Calculated properties

| Crystal | Space group | Theory | Result |
|---|---|---|---|
| In2Pt3Ba | No. 191 | r2SCAN | number of 5p electrons per barium atom in filled states 5.9; barycentre of the filled part of the Ba 5p band referenced to the Fermi energy -13.75 eV; number of 5d electrons per platinum atom in filled states 9.1; barycentre of the filled part of the Pt 5d band referenced to the Fermi energy -3.19 eV; number of 5s electrons per indium atom in filled states 1.2; barycentre of the filled part of the In 5s band referenced to the Fermi energy -6.35 eV |
| CdHgK2Br6 | No. 146 | r²SCAN+rVV10 | minimum Cd–Br interatomic distance 2.73 Å; minimum Hg–Br interatomic distance 2.77 Å; minimum K–Br interatomic distance 3.23 Å |
| Fe3Rh4Zn | R-3m | r2SCAN | minimum Fe–Rh interatomic distance 2.55 Å; minimum Rh–Zn interatomic distance 2.60 Å |
| Ga2Zn2Ca | No. 139 | r2SCAN | Ga–Ga nearest-neighbor distance 2.48 Å; minimum Zn–Ga interatomic distance 2.54 Å; minimum Ca–Ga interatomic distance 3.21 Å |
| CdCaKBr5 | No. 15 | r²SCAN+rVV10 | number of 3p electrons per potassium atom in filled states 6.0; occupied K 3p band center relative to the valence band maximum -11.92 eV; number of 4d electrons per cadmium atom in filled states 10; occupied Cd 4d band center relative to the valence band maximum -7.01 eV; number of 4p electrons per bromine atom in filled states 5.7; occupied Br 4p band center relative to the valence band maximum -1.13 eV |
| K4SbBr | No. 15 | r²SCAN+rVV10 | enthalpy of formation -0.96 eV/atom |
| Ni4MnSi | No. 12 | r2SCAN | average volume of manganese atoms by Bader partitioning 9.8 Å3; average volume of nickel atoms by Bader partitioning 11.1 Å3; average volume of silicon atoms by Bader partitioning 11.5 Å3 |
| Hf4SnSi | P4/mcc | r2SCAN | stiffness matrix element C11 229 GPa; stiffness matrix element C12 94.5 GPa; stiffness matrix element C13 72.2 GPa; stiffness matrix element C33 266 GPa; stiffness matrix element C44 104 GPa; stiffness matrix element C66 78.2 GPa |
| SnScCuTe2Se | No. 63 | r²SCAN with spin–orbit coupling | SOC-induced valence-band spin splitting 0.00 meV; valence-band spin-splitting coefficient α 0.00 eV Å; spin splitting ΔCB 0.00 meV; spin-splitting coefficient α for conduction electrons 0.00 eV Å |
| Nb3PdS6 | No. 148 | r2SCAN | minimum Nb–S interatomic distance 2.46 Å; minimum Pd–S interatomic distance 2.52 Å |
| Al6Ni6Sc | No. 71 | r2SCAN | resistivity–mean free path product along the worst axis 25.4 ×10⁻¹⁶ Ω m²; spin polarization of the current 7 % |
| Ni4Nb5P4 | No. 87 | r2SCAN | partial DOS of Nb 4d states at EF per eV and Nb atom 0.57; partial DOS of Ni 3d states at EF per eV and Ni atom 0.46; partial DOS of P 3p states at EF per eV and P atom 0.099 |
| Ga4Mg2Ca3 | No. 12 | r2SCAN | Im ε_inter at ħω = 0.5 eV 49; Im ε_inter at ħω = 0.75 eV 34; Im ε_inter at ħω = 1 eV 30; Im ε_inter at ħω = 1.25 eV 26; Im ε_inter at ħω = 1.5 eV 22; Im ε_inter at ħω = 2 eV 21 |
| LaRuAsN | P4/nmm | r2SCAN | colour parameter L* 66; CIE a* -1; b* (CIELAB color) -2; C* 2 |
| Ga4Rh2CoSc | No. 166 | r2SCAN | resistivity–mean free path product along the worst axis 65.0 ×10⁻¹⁶ Ω m² |
| V5Mn7O16 | No. 14 | r²SCAN+U | mean atoms-in-molecules (AIM) charge on Mn 1.63 e; mean atoms-in-molecules (AIM) charge on V 1.95 e; mean atoms-in-molecules (AIM) charge on O -1.32 e |